Calculated properties

## KNi2Se3 [R-3m]
r2SCAN results
effective mass of conduction electrons within the a–b plane: 0.30 m0
electron effective mass along c: 0.76 m0

## (NH4)2MnCl4·2H2O [I-42m]
r2SCAN+U+rVV10 results
effective mass of conduction electrons within the a–b plane: 0.41 m0
electron effective mass along c: 0.44 m0

## C22H18N4O2S2 [P-1]
r2SCAN+rVV10 results
effective electron mass at 20° to the [1−10] direction: 0.96 m0
effective mass of electrons in the [110] direction: 6.0 m0

## Ge3Sb2O9 [P63/m]
r2SCAN+rVV10 results
effective mass of conduction electrons within the a–b plane: 2.0 m0
electron effective mass along c: 0.68 m0